Calculated properties

Q: What does r2SCAN give for an O atom (bonded to 2 In and 1 Zn; 3.02 Å from the defect) at an O vacancy (charge 0; the missing O was bonded to 2 In and 1 Ga; nearest metals In at 1.5 Å, In at 2.0 Å, Ga at 2.9 Å, Ga at 3.2 Å and In at 3.2 Å) in low-density non-crystalline InGaZnO4 (mass density 5.53 g/cm³) (remark: such values missed their lab check; a learned potential made the glass)?
A: The NQCC C_Q for ¹⁷O is 5.19 MHz and the asymmetry parameter η of the electric field gradient tensor is 0.43.

Q: What does LAK on r2SCAN geometries give for an O atom (bonded to 2 Ga and 1 Zn; 3.05 Å from the defect) at interstitial H (charge -1; as H on metal; nearest metals In at 1.8 Å, Ga at 2.7 Å, Ga at 2.7 Å, Zn at 2.8 Å and Zn at 2.9 Å) in a-In–Ga–Zn–O with cation ratio In:Ga:Zn = 1:3:2 (remark: such values missed their lab check; a learned potential made the glass; usually not the lowest form at this charge)?
A: The NQCC C_Q for ¹⁷O is 4.06 MHz.